DFT results

tetragonal Gd$_{2}$Pd$_{2}$Bi (space group P4/mbm) by PBE+U -> energy of formation -0.8 eV/atom